DFT results

disodium peroxide (Immm, no. 71) ((010)-plane biaxial strain: -3.6%) was studied in PBE, where its first-shell O bond distance (max.) equals 1.540 angstrom and its (010) out-of-plane strain equals 2.245 %.

Within r2SCAN, AlGa5P4As2 (P3m1, no. 156) is found to have a mh* (harmonic average over directions) of 0.215 m_0.